1. SrIr3B2 (P6/mmm): PBEsol density 14.07 g/cm³, mean distance to the nearest neighbour 2.311 Å, lattice constant a 5.662 Å, lattice constant c 2.917 Å, mean distance from the Sr site to its 20 nearest neighbours 3.183 Å